DFT results

[r2SCAN+rVV10] lead metastannate (R-3): lattice contribution to the thermal conductivity at 300 K, maximized over direction (Boltzmann equation, r2SCAN functional) = 11.84 W/m·K
[r2SCAN+rVV10] cadmium gallium selenide (I4/m): ρ = 5.29 g/cm3, ΔE vs. competing phases = 87 meV atom⁻¹, cohesion energy = 3.25 eV atom⁻¹; vs measured: CdGa2Se4 (defect chalcopyrite, I-4): density 5.32 g/cm³
[r2SCAN] tetragonal silver gallium sulfide: magnetization M = 0.00 Bohr magnetons per atom
[HSE06] HfAgRbTe3 (P21/m): formation energy from the elements = -0.93 eV atom⁻¹
[r2SCAN] alpha-Ta5Si3 (I4/mcm): ρ = 13.02 g/cm3, ΔE vs. competing phases = -61 meV atom⁻¹, cohesion energy = 7.35 eV atom⁻¹, N(EF) = 0.33 per eV per atom; vs measured: density 13.06 g/cm³ (given as specific gravity)
[r2SCAN] K2Zn6O7 (P42/mnm): magnetization M = 0.00 Bohr magnetons per atom
[HSE06] Pt2KS3 (R-3m): computed E_gap = 2.12 eV
[HSE06] V2MnO5 (Cmcm): largest atomic magnetic moment = 4.14 Bohr magnetons, magnetization = 0.00 T, ferromagnetic stabilization energy relative to the lowest competing magnetic order = -12 meV per magnetic atom
[r2SCAN] ZrSc2N2 (Immm): atomic volume = 14.2 Å³ per atom
[an optimally tuned hybrid with spin-orbit coupling] pyrochlore cadmium pyrotantalate: computed E_gap = 3.96 eV; vs measured: band gap 3.35 eV
[r2SCAN] FeMgLa2O6 (C2/m): K0 = 151 GPa
[Ziman's formula (on r2SCAN's electron-phonon coupling, with PBEsol's spin-orbit correction)] Zr2ScTe4 (C2/m): d ln ρe-ph/dT at T = 300 K (r2SCAN, SOC-corrected where applicable) = 0.339 % per K
[r2SCAN+rVV10] monoclinic barium bismuthate (C2/m): ρ = 7.99 g/cm3, ΔE vs. competing phases = -23 meV atom⁻¹, cohesion energy = 4.74 eV atom⁻¹; vs measured: BaBiO3 (orthorhombic): density 7.88 g/cm³
[r2SCAN, from the optical spectrum] Be3Co4B (P4/mmm): free-carrier plasma frequency ωp = 5.88 eV
[r2SCAN] PtGeTe (P213), (100) surface: work function = 4.81 eV
[r2SCAN+rVV10] AuSb3 (R-3m): magnetization M = 0.00 Bohr magnetons per atom